Calculated properties

Cu3K2RbP2 [No. 166] was studied in GGA-PBEsol, where its elastic constant C33 equals 55.14 GPa, its elastic constant C44 equals 19.12 GPa, its maximum zone-centre phonon frequency ω_max of the modelled cell equals 372.8 cm^-1, its νH equals 0.281, its longitudinal sound velocity vl (polycrystalline) equals 3.650 km/s and its transverse acoustic velocity vT in polycrystalline form equals 2.013 km/s.
Within rVV10, Ge3S4Se2 [No. 156] is found to have an elastic constant C33 of 35.30 GPa, an elastic constant C44 of 8.52 GPa and a νH of 0.307.
PtSO4 (platinum(II) sulfate) [No. 82] was studied in GGA-PBEsol, where its elastic constant C33 equals 65.08 GPa, its elastic constant C44 equals 23.72 GPa, its νH equals 0.215, its longitudinal sound velocity vl (polycrystalline) equals 4.336 km/s, its transverse acoustic velocity vT in polycrystalline form equals 2.612 km/s and its elastic Debye temperature θD equals 373.4 K.
Ni2Ta5 [No. 139] was studied in GGA-PBEsol, where its elastic constant C33 equals 293.7 GPa, its elastic constant C44 equals 83.38 GPa, its νH equals 0.352, its longitudinal sound velocity vl (polycrystalline) equals 4.470 km/s, its transverse acoustic velocity vT in polycrystalline form equals 2.136 km/s and its elastic Debye temperature θD equals 286.1 K.
ZrHfSbN [No. 187] was studied in GGA-PBEsol, where its elastic constant C33 equals 268.6 GPa, its elastic constant C44 equals 118.1 GPa, its νH equals 0.322, its longitudinal sound velocity vl (polycrystalline) equals 4.961 km/s, its transverse acoustic velocity vT in polycrystalline form equals 2.540 km/s and its elastic Debye temperature θD equals 331.4 K.
PdRuSc2 [No. 123] was studied in HSE, where its elastic constant C33 equals 249.4 GPa, its elastic constant C44 equals 55.82 GPa, its νH equals 0.279, its longitudinal sound velocity vl (polycrystalline) equals 5.629 km/s, its transverse acoustic velocity vT in polycrystalline form equals 3.118 km/s and its elastic Debye temperature θD equals 402.2 K.
Zn4S3Te [P3m1] was studied in GGA-PBEsol, where its elastic constant C33 equals 131.5 GPa, its elastic constant C44 equals 25.13 GPa, its νH equals 0.304, its longitudinal sound velocity vl (polycrystalline) equals 4.792 km/s, its transverse acoustic velocity vT in polycrystalline form equals 2.541 km/s and its elastic Debye temperature θD equals 305.2 K.
Within GGA-PBEsol, CoRuHfP2 [No. 119] is found to have an elastic constant C33 of 386.6 GPa, an elastic constant C44 of 72.40 GPa, a direction-averaged Drude plasma frequency of 4.669 eV, an intraband plasma frequency ωp (E ∥ ab) of 3.970 eV, a Drude plasma frequency for light polarized along c of 5.821 eV and a ρ0λ averaged over transport directions of 12.30 10⁻¹⁶ Ω m².
Within HSE, CuTiSi2 [No. 129] is found to have an elastic constant C33 of 218.7 GPa, an elastic constant C44 of 121.1 GPa, a νH of 0.219, a longitudinal sound velocity vl (polycrystalline) of 7.368 km/s, a transverse acoustic velocity vT in polycrystalline form of 4.421 km/s and an elastic Debye temperature θD of 610.6 K.
Within GGA-PBEsol, Li2SiF6 [P-31m] is found to have an elastic constant C33 of 162.6 GPa, an elastic constant C44 of 36.75 GPa, a νH of 0.235, a longitudinal sound velocity vl (polycrystalline) of 6.195 km/s, a transverse acoustic velocity vT in polycrystalline form of 3.644 km/s and an elastic Debye temperature θD of 574.2 K.
Within GGA-PBEsol, Mo2TaTi2 [No. 166] is found to have an elastic constant C33 of 298.0 GPa, an elastic constant C44 of 70.45 GPa, a direction-averaged Drude plasma frequency of 4.372 eV, an intraband plasma frequency ωp (E ∥ ab) of 4.164 eV, a Drude plasma frequency for light polarized along c of 4.761 eV and a ρ0λ averaged over transport directions of 8.878 10⁻¹⁶ Ω m².
Within GGA-PBEsol, ScAlO3 (scandium aluminate) [No. 161] is found to have an elastic constant C33 of 254.4 GPa, an elastic constant C44 of 103.8 GPa, a maximum zone-centre phonon frequency ω_max of the modelled cell of 697.2 cm^-1, a νH of 0.270, a longitudinal sound velocity vl (polycrystalline) of 8.948 km/s and a transverse acoustic velocity vT in polycrystalline form of 5.026 km/s. Experimentally, ScAlO3 (perovskite, Pnma) has a longitudinal speed of sound of 10.08 km/s (isotropic aggregate value) and a transverse speed of sound of 5.72 km/s (isotropic aggregate value).
Within GGA-PBEsol, MoZrSi [No. 189] is found to have an elastic constant C33 of 252.1 GPa, an elastic constant C44 of 113.2 GPa, a νH of 0.291, a longitudinal sound velocity vl (polycrystalline) of 6.542 km/s, a transverse acoustic velocity vT in polycrystalline form of 3.550 km/s and an elastic Debye temperature θD of 463.8 K.
Within GGA-PBEsol, Ti2BaP2 [No. 139] is found to have an elastic constant C33 of 100.2 GPa, an elastic constant C44 of 45.13 GPa, a direction-averaged Drude plasma frequency of 3.553 eV, an intraband plasma frequency ωp (E ∥ ab) of 3.706 eV, a Drude plasma frequency for light polarized along c of 3.225 eV and a ρ0λ averaged over transport directions of 13.51 10⁻¹⁶ Ω m².
VCu2LiSe4 [No. 111] was studied in HISS+SOC, where its elastic constant C33 equals 34.08 GPa, its elastic constant C44 equals 5.15 GPa and its νH equals 0.275.
Within HSE06+D3(BJ), HfZrSe2Te2 [P-3m1] is found to have an elastic constant C33 of 66.01 GPa, an elastic constant C44 of 23.11 GPa and a νH of 0.187.
HgCd3Te4 [No. 115] was studied in GGA-PBEsol, where its elastic constant C33 equals 52.57 GPa, its elastic constant C44 equals 19.77 GPa, its νH equals 0.348, its longitudinal sound velocity vl (polycrystalline) equals 3.090 km/s, its transverse acoustic velocity vT in polycrystalline form equals 1.490 km/s and its elastic Debye temperature θD equals 153.4 K.
Within GGA-PBEsol, Ga2RuV5 [No. 115] is found to have an elastic constant C33 of 386.9 GPa, an elastic constant C44 of 79.95 GPa, a νH of 0.308, a longitudinal sound velocity vl (polycrystalline) of 6.461 km/s, a transverse acoustic velocity vT in polycrystalline form of 3.400 km/s and an elastic Debye temperature θD of 480.5 K.
Within GGA-PBEsol, Sc3LuO6 [No. 148] is found to have an elastic constant C33 of 203.2 GPa, an elastic constant C44 of 63.41 GPa, a νH of 0.268, a longitudinal sound velocity vl (polycrystalline) of 6.952 km/s, a transverse acoustic velocity vT in polycrystalline form of 3.911 km/s and an elastic Debye temperature θD of 554.1 K.
Within GGA-PBEsol, Ti2AuAgAl2 [P-6m2] is found to have an elastic constant C33 of 178.2 GPa, an elastic constant C44 of 49.78 GPa, a direction-averaged Drude plasma frequency of 3.862 eV, an intraband plasma frequency ωp (E ∥ ab) of 2.399 eV, a Drude plasma frequency for light polarized along c of 5.765 eV and a ρ0λ averaged over transport directions of 10.79 10⁻¹⁶ Ω m².
ZnPb2Se2Te [No. 164] was studied in GGA-PBEsol, where its elastic constant C33 equals 84.01 GPa, its elastic constant C44 equals 24.76 GPa, its νH equals 0.420, its longitudinal sound velocity vl (polycrystalline) equals 2.918 km/s, its transverse acoustic velocity vT in polycrystalline form equals 1.082 km/s and its elastic Debye temperature θD equals 123.0 K.
Within GGA-PBEsol, Zn2Ti2C [No. 166] is found to have an elastic constant C33 of 189.2 GPa, an elastic constant C44 of 32.29 GPa, a direction-averaged Drude plasma frequency of 3.223 eV, an intraband plasma frequency ωp (E ∥ ab) of 3.518 eV, a Drude plasma frequency for light polarized along c of 2.533 eV and a ρ0λ averaged over transport directions of 19.00 10⁻¹⁶ Ω m².
Within HSE, CuIrMg4 [No. 97] is found to have an elastic constant C33 of 136.8 GPa, an elastic constant C44 of 43.56 GPa, a νH of 0.244, a longitudinal sound velocity vl (polycrystalline) of 4.822 km/s, a transverse acoustic velocity vT in polycrystalline form of 2.805 km/s and an elastic Debye temperature θD of 352.3 K.
MgLa2Ga3 [P4/mmm] was studied in r²SCAN, where its elastic constant C33 equals 113.6 GPa, its elastic constant C44 equals 40.75 GPa and its νH equals 0.291.
Within GGA-PBEsol, Au2YCaGe2 [No. 164] is found to have an elastic constant C33 of 71.33 GPa, an elastic constant C44 of 39.40 GPa, a νH of 0.269, a longitudinal sound velocity vl (polycrystalline) of 3.841 km/s, a transverse acoustic velocity vT in polycrystalline form of 2.160 km/s and an elastic Debye temperature θD of 259.7 K.
Within GGA-PBEsol, Ga2CuPt2 [No. 164] is found to have an elastic constant C33 of 265.2 GPa, an elastic constant C44 of 33.24 GPa, a νH of 0.409, a longitudinal sound velocity vl (polycrystalline) of 4.045 km/s, a transverse acoustic velocity vT in polycrystalline form of 1.588 km/s and an elastic Debye temperature θD of 214.4 K.
Within GGA-PBEsol, V4C2SSe [No. 187] is found to have an elastic constant C33 of 337.6 GPa, an elastic constant C44 of 118.3 GPa, a νH of 0.277, a longitudinal sound velocity vl (polycrystalline) of 7.559 km/s, a transverse acoustic velocity vT in polycrystalline form of 4.199 km/s and an elastic Debye temperature θD of 619.3 K.
Within GGA-PBEsol, ZnCd5Se3Te3 [No. 156] is found to have an elastic constant C33 of 82.09 GPa, an elastic constant C44 of 12.45 GPa, a νH of 0.354, a longitudinal sound velocity vl (polycrystalline) of 3.423 km/s, a transverse acoustic velocity vT in polycrystalline form of 1.627 km/s and an elastic Debye temperature θD of 175.3 K.
Rb2SeCl4Br2 [I4/mmm] was studied in GGA-PBEsol, where its elastic constant C33 equals 19.88 GPa, its elastic constant C44 equals 9.05 GPa, its νH equals 0.267, its longitudinal sound velocity vl (polycrystalline) equals 2.572 km/s, its transverse acoustic velocity vT in polycrystalline form equals 1.451 km/s and its elastic Debye temperature θD equals 156.1 K.
In2MgSc3 [No. 123] was studied in HSE, where its elastic constant C33 equals 84.57 GPa, its elastic constant C44 equals 66.90 GPa and its νH equals 0.274.
Within revPBE0+SOC, BiSc2NaO6 [No. 146] is found to have an elastic constant C33 of 192.5 GPa, an elastic constant C44 of 55.74 GPa, a νH of 0.288, a longitudinal sound velocity vl (polycrystalline) of 6.140 km/s, a transverse acoustic velocity vT in polycrystalline form of 3.349 km/s and an elastic Debye temperature θD of 474.4 K.
Within rev-vdW-DF2, BSeF [No. 160] is found to have an elastic constant C33 of 28.84 GPa, an elastic constant C44 of 6.57 GPa and a νH of 0.208.